Formula & Space group & Method & ΔE$_{mix}$ vs. P$\bar{6}$2m Ti$_3$Ir$_2$NiGa$_3$ and P$\bar{6}$2m Ti$_3$Ir$_2$NiSi$_3$ [meV/atom] \\
\hline
Ti$_3$Ir$_2$NiGa$_2$Si & Amm2, no. 38 & DFT (LDA) & -23.16 \\